Within DD-r²SCAN, Se on the O site in m-HfO₂ (on O bonded to 3 Hf at 2.08 Å on average, magnetization 1 μB per cell at charge +1 and 0 μB per cell at charge 0) (remark: it has rearranged away from the named sites; one charge is never the lowest (negative U); such barriers missed their lab check, and real ones can be far lower) is found to have a classical capture barrier from the configuration-coordinate curves (electron capture at charge +1) of 1.41 eV and a Marcus capture barrier (electron capture at charge +1) of 1.96 eV.
An Ar interstitial defect in 2H-MoS₂ (No. 194) (μ_i = μ_i(pure element) for every species) was studied in rev-vdW-DF2 with HSE06 band edges (remark: a lower state may be missing; not converged with the cell's size; not checked against measurements), where its formation energy with Fermi level in mid gap equals 3.65 eV and its most stable charge with Fermi level in mid gap equals 0.00 e.
Mg/Nb co-substituted Pca2₁ ZrO₂ (Mg on 3.12% of cation sites, Nb on 6.25% of cation sites) (cell and ions relaxed to zero stress, single Zr₂₉Nb₂MgO₆₄ SQS cell) was studied in r²SCAN+rVV10, where its mean Born effective charge of Nb equals 6.26 e, its mean Born effective charge of Zr equals 5.39 e, its mean Born effective charge of Mg equals 2.42 e and its mean Born effective charge of O equals -2.67 e.
Within optB88-vdW//rev-vdW-DF2, the reaction MoH2Cp2* → MoHCp2* + H* on Mo(110) precovered with 11.4 NH per nm² (1.75 nm² surface supercell) (remark: the same calculation in rev-vdW-DF2 missed its lab check on clean surfaces' barriers) is found to have an energy of the transition state relative to the gas-phase reactant of 0.91 eV.